compound  space group  theory  width of hyperbolic range [eV]  mean interband ε2 from 800 to 2500 nm
hexagonal Mg3Ir intermetallic  P63/mmc, hexagonal  r²SCAN  0.00  34
monoclinic InSn3 intermetallic  P21/m, monoclinic  r²SCAN  0.00  86
orthorhombic calcium gold germanide Ca3Au4Ge4  Immm, orthorhombic  r²SCAN  0.00  27
Mg6IrAg2  P-3m1  r²SCAN  0.00  38
BaAu2In  P63/mmc  r²SCAN  0.00  21
orthorhombic Ta14NbMo intermetallic  Cmmm, orthorhombic  r²SCAN  0.00  23
tetragonal Ni5InGa2 intermetallic  I4/mmm, tetragonal  r²SCAN  0.00  33
orthorhombic YMg3Au2 intermetallic  Pmc21, orthorhombic  r²SCAN  0.00  49